- zinc-blende GaSb (F-43m, no. 216), at 3 GPa: r²SCAN V/N 27.4 Å³/atom
- SrIr2In2 (I4/mmm, no. 139): r²SCAN elastic stiffness coefficient c33 174.7 GPa, elastic stiffness coefficient c44 36.51 GPa, Poisson's ratio from the Hill-averaged bulk and shear moduli 0.359, polycrystalline longitudinal elastic wave velocity vl 3.837 km/s, polycrystalline transverse sound velocity 1.799 km/s, Debye temperature from elastic constants 213.4 K